Simulation summary

PBE run on CoRuSi2Ge2 [R-3m], on the lattice of CoNiSi2Ge2 finished: calculated energy gap = 0.00 eV
LDA run on hexagonal BeSiN2 [#187] (remark: doubtful: it includes the strain energy of another functional's geometry) finished: E_f = -0.48 eV atom⁻¹